Simulation summary

According to DD-PBE0 on HSE06 geometries, the (v_O + v_Ti) complex in tetragonal SrTiO3 in I4/mcm (charge -1, spin 1/2, on the O site with 4 Sr and 2 Ti at a mean 2.49 Å, about C1 symmetry, nucleus: Sr with 11 O at 2.51 to 2.84 Å, 2.51 Å from the atom with the most spin) (remark: this charge is never the stable one; some of the distortion may be the host's own) has a ⁸⁷Sr quadrupole coupling e²Qq/h of -35.5 MHz and an integrated spin magnetization in the atom's Voronoi volume of -0.004 electrons.